Formula  Symmetry  System  Functional  Remark  Result
the reaction CH2OH* → CHOH* + H* on Cu(111)  -  -  rev-vdW-DF2  not checked against measurements  reaction energy at infinite separation of the adsorbed species 0.42 eV
elementary step SiH$_{3}$CH$_{2}$CHCH$_{2}$* → CH$_{2}$CHCH$_{2}$* + SiH$_{3}$* on Si-terminated PtSi(011) (b < a < c setting)  -  -  RPBE//rev-vdW-DF2  -  E$_{a}$ from the adsorbed reactant 1.07 eV; energy of the activated complex relative to the reactant in the gas phase 0.27 eV
gas-phase reaction InH2(NHMe) → InH2 + NHMe  -  -  a collision-limit estimate on r2SCAN-D4//PBE0-D3(BJ)  not checked against measurements  upper bound on log10(k∞/s⁻¹) at 200 °C -11.4; upper bound on log10(k∞/s⁻¹) at 300 °C -6.3; upper bound on log10(k∞/s⁻¹) at 400 °C -2.7
gaseous GeHFCl2⁻  -  doublet, anion of: dichlorofluorogermane  ωB97X-D3(BJ)  -  unpaired spin population on fluorine from Hirshfeld analysis 0.03; per-atom Cl Hirshfeld spin population 0.19
Pt(CH3)Cl(CO)2···Al(CH3)2Cl product complex formed by gas-phase ligand exchange between PtCl2(CO)2 and Al(CH3)3  -  singlet state  ωB97M-V//ωB97X-D3(BJ)  not checked against measurements  298 K enthalpy referenced to the isolated reactants -187.4 kJ/mol
the reaction RuCl2(CO)3* + Al* → RuCl(CO)3* + AlCl* on Al-terminated RuAl(100)  -  -  harmonic transition-state theory on RPBE//rev-vdW-DF2  -  common logarithm of the rate constant of the back reaction in s⁻¹ per site, at 300 °C and unit coverages 8.0
SiO$_{2}$/Si(111) stack  -  O atom (bonded to 2 Si at 1.59 to 1.60 Å with an angle of 164°; 6.0 Å into the amorphous SiO2 from the interface) in a stack  HSE06 ΔSCF  atoms' shifts narrowly missed their lab check; one small model of the interface  E$_{B}$ − ⟨E$_{B}$⟩ for O 1s (average taken inside the amorphous SiO$_{2}$) 0.02 eV
Mo3Al  Pm-3n  interstitial Mo  RPBE  not checked against measurements  effective formation energy at 300 °C and exact stoichiometry 7.11 eV
amorphous TiO$_{2}$ with 4.1 OH per 100 Å² of surface  -  reaction [C5H6N]* + Ru(tmm)(CO)3 → [C5H6N]Ru(tmm)(CO)2* + CO (Ru(tmm)(CO)3 = tricarbonyl(trimethylenemethane)ruthenium) at a full inhibitor layer of pyridine (bound by pyridine + H* → C5H6N*; 1.4 per nm²), less one molecule per cell,, 1.46 nm² cell, gas at 10 Pa  transition-state theory on HSE06-D3(BJ)//r2SCAN+rVV10  not checked against measurements; an unconfirmed saddle; one patch of a glass that a learned potential made; with estimated vibrations  log10 of the first-order rate constant for reaction of the adsorbed species, in s⁻¹, at 250 °C -6.9
amorphous In-Ga-Zn oxide (In:Ga:Zn = 1:1:2)  -  O atom (bonded to 1 Ga and 3 Zn at 1.90 to 2.09 Å), defect-free, quenched sample 3  r2SCAN with semicore states  such values missed their lab check; a learned potential made the glass  oxygen-17 quadrupolar coupling C_Q -4.18 MHz
the gas-phase dissociation SnMe3(NEt2)⁻ → SnMe2(NEt2) + CH3⁻  -  -  ωB97M-V//ωB97X-D3(BJ)  not checked against measurements; the ion is at best metastable  dissociation energy (T = 0 K) 2.29 eV
bare Mo(110) versus amorphous SiO2 with 4.1 Si-CH3 per nm²  -  initial uptake of MoOCl4 with no inhibitor, precursor at 10 Pa  transition-state theory on rev-vdW-DF2//r2SCAN+rVV10 (no better than guessing on published processes)  this method missed its lab check on sticking probabilities; first steps on ideal surfaces, not a film's selectivity; one patch of a glass that a learned potential made; the limits are for a further step that takes 1 s or no time; the slab may have a lower form; this approach missed its lab check on selectivity; uptake on Mo(110) may be too high  lower limit of log10 of the uptake rate on Mo(110) over that on methylated SiO2 (250 °C) 13.2; lower limit of log10 of the uptake rate on Mo(110) over that on methylated SiO2 (400 °C) 11.1; lower limit of log10 of the uptake rate on Mo(110) over that on methylated SiO2 (550 °C) 9.7; upper limit of log10 of the uptake rate on Mo(110) over that on methylated SiO2 (250 °C) 18.4; upper limit of log10 of the uptake rate on Mo(110) over that on methylated SiO2 (400 °C) 15.2; upper limit of log10 of the uptake rate on Mo(110) over that on methylated SiO2 (550 °C) 14.8
amorphous Al$_{2}$O$_{3}$ with 7.2 OH per 100 Å² of surface  -  reaction [C2H5O]* + Hf(NMe2)4 → NMe2* + [C2H5O]Hf(NMe2)3 (Hf(NMe2)4 = tetrakis(dimethylamido)hafnium) at a full inhibitor layer of ethanol (bound by EtOH + OH* → C2H5O* + H2O; 5.4 per nm²), less one molecule per cell,, 1.11 nm² cell  rev-vdW-DF2//r2SCAN+rVV10  not checked against measurements; from a constrained structure, not a true saddle; one patch of a glass that a learned potential made; the slab has a lower form  TS energy relative to separated reactants 0.47 eV; surface reaction barrier starting from the adsorbed state 1.24 eV
gas-phase dissociative electron attachment e⁻ + BMe(NMe3) → B(NMe3) + CH3⁻  -  -  CCSD(T)//ωB97X-D3(BJ)  not checked against measurements  reaction threshold energy from thermochemistry at 0 K 3.48 eV
self-diffusion along the (310)[001] Σ5 symmetric tilt grain boundary of fcc Ir  -  -  r2SCAN  this method missed its lab check  Ir monovacancy formation energy 1.31 eV; self-interstitial formation energy E$_{f}$^SIA of Ir 1.69 eV
α-cristobalite SiO2(101) with 4.9 single silanols per nm²  -  band of the symmetric C-H stretch of CH3 bonded to Si (one mode per cell) at the reacting site after the step O-H* + SiMe2(NMe2)2 → O-SiMe(NMe2)2* + CH4, 1.6 nm² cell  r2SCAN+rVV10  such values missed their lab check in r2SCAN+rVV10; the product may have lower forms  harmonic frequency 3011 cm-1; Morse-corrected vibrational frequency 2884 cm-1; harmonic freq. (deuterated, H → D) 2164 cm-1